Simulation summary

formula; functional; result
10-micron film of diamond-structure carbon containing 7 × 10¹⁵ dopants per cm³; VASP (mBJ); "breakdown voltage V_B 1900 V; electron drift velocity v_d at breakdown 1.75 10⁷ cm/s; ionization threshold energy of holes 7.11 eV"
20 µm of 3C-BP, doped to 5e15 cm⁻³; Quantum ESPRESSO (PBE); "breakdown voltage V_B 249 V; E_crit 0.692 MV/cm; field at which the electron impact ionization coefficient reaches 10⁴ cm⁻¹ 0.762 MV/cm; electron drift velocity v_d at breakdown 1.32 10⁷ cm/s"
SiC (2H polytype, 20 µm layer, dopant conc. 2E+15 cm⁻³); PBE bands corrected to HSE06 with PBE electron-phonon scattering, in energy-diffusion and device equations; breakdown voltage V_B 2170 V
GaN (2H polytype, 10 µm layer, dopant conc. 7E+15 cm⁻³); PBE bands corrected to HSE06 with PBE electron-phonon scattering, in energy-diffusion and device equations; breakdown voltage V_B 1320 V